formula  case  functional  remark  energy of the same dissociation from the separated reactants to its lowest product found, which may be bonded otherwise than in the equation [eV]
a-Al2O3 (7.2 F/nm²)  etch step HBr(g) → Br (on 1 Al) + H (on 1 O), with the surface's O-Al and O-Al parted (HBr splitting its H-Br bond, starting over Al and O), lateral cell size: 1.11 nm²  RPBE//r2SCAN+rVV10  not checked against measurements; one patch of a glass that a learned potential made; other bonds change too; the surface is metastable, as it has a lower form  -0.43